{"formula": "RaSr₂(O₂)₃", "sg": "#12", "xc": "r2SCAN", "modulus of elasticity in shear [GPa]": 38, "modulus of elasticity in tension [GPa]": 97}
{"formula": "Cd2PCl", "sg": "I-42d", "xc": "r2SCAN", "modulus of elasticity in shear [GPa]": 9, "modulus of elasticity in tension [GPa]": 26}
{"formula": "Mg8Zn3GaSe12", "sg": "Cm", "xc": "r2SCAN", "modulus of elasticity in shear [GPa]": 19, "modulus of elasticity in tension [GPa]": 50}
{"formula": "NiRhBi₄", "sg": "#14", "xc": "r2SCAN+rVV10", "modulus of elasticity in shear [GPa]": 30, "modulus of elasticity in tension [GPa]": 80}